formula, space group, system, method, remark, ionization potential [eV]
hexagonal neodymium perchlorate (Nd(ClO4)3), P6_3/m, "(10-10) surface, terminated by half a layer of O over half a layer of O and Cl, from the bulk band edges", r2SCAN, 4f levels left out, 9.29
CsOH·3H2O, P21/c, "(10-1) surface, ending in H over CsH, from the bulk band edges", HSE06, -, 6.80
HfZrO4, I41/a, "(001) surface, ending in 2 O over HfZr, from the bulk band edges", HSE06, -, 8.99
Cu2Al2TeS3, C2, "(001) surface, ending in S over Al, from the bulk band edges", r2SCAN, -, 5.72
monoclinic Zn2Si2SbAs3, C2, "(11-1) surface, terminated by SiAs over ZnAs, from the bulk band edges", r2SCAN, -, 5.06
monoclinic Ni3Se4O10Cl2, C2/m, "(010) surface, terminated by half a layer of NiCl2 over 3 O, from the bulk band edges", r2SCAN+U, -, 7.04
Ag4SiO4, P42/n, "(110) surface, ending in Ag over O, from the bulk band edges", r2SCAN, -, 4.75
monoclinic Ba2ZnSi2O7, C2/c, "(010) surface, terminated by 2 Ba over 2 O, from the bulk band edges", r2SCAN, -, 3.91
defect chalcopyrite zinc aluminum selenide, -, "(001) surface, terminated by half a layer of Al over 2 Se, from the bulk band edges", HSE06, -, 7.82
orthorhombic Al2HfO5, Cmcm, "(100) surface, terminated by Al2HfO5 over Al2HfO5, from the bulk band edges", r2SCAN, -, 6.42
orthorhombic DySI, Pmmn, "(001) surface, terminated by I over Dy, from the bulk band edges", r2SCAN+rVV10, 4f levels left out, 6.80
cubic ordered Cd0.75Zn0.25Se, P-43m, "(110) surface, terminated by CdZnSe2 over Se, from the bulk band edges", r2SCAN+rVV10, -, 6.03
tetrarooseveltite (bismuth arsenate), -, "(110) surface, terminated by 2 O over BiAs, from the bulk band edges", r2SCAN, -, 7.46
monoclinic BaSr3Zr4O12, Pm, "(010) surface, terminated by BaSrO2 over O, from the bulk band edges", HSE06, -, 4.75
orthorhombic BaSrCu2O4, Amm2, "(100) surface, terminated by SrCuO2 over BaCuO2, from the bulk band edges", HSE06, -, 4.68
rhombohedral ZnMnO3, R-3, "(10-17) surface, terminated by O over ZnO and Mn, from the bulk band edges", HSE06, -, 8.02
BaSrAuAs, F-43m, "(111) surface, ending in half a plane of Au over Sr, from the bulk band edges", HSE06, -, 3.37
NiSiO3, C2/c, "(110) surface, ending in O over Ni and O, from the bulk band edges", r2SCAN+U, -, 7.63
tetragonal Sr3Sn2O7, I4/mmm, "(100) surface, terminated by Sr3Sn2O7 over Sr3Sn2O7, from the bulk band edges", r2SCAN, -, 4.96
monoclinic La4Al2O9, P2_1/c, "(011) surface, terminated by O over O and 2 Al, from the bulk band edges", HSE06, -, 6.43
CsCeF5, P21/c, "(001) surface, ending in CsF over Cs, from the bulk band edges", HSE06, -, 9.58
orthorhombic CsLiCdP2O7, Pmc2_1, "(110) surface, terminated by 2 Cs over O, from the bulk band edges", HSE06, -, 6.90
tetragonal NaNdO2, I4_1/amd, "(001) surface, terminated by O over NaNd, from the bulk band edges", HSE06, 4f levels left out, 4.97
orthorhombic Ba4Sn3O10, Cmce, "(010) surface, terminated by O over Ba and Sn, from the bulk band edges", r2SCAN, -, 4.61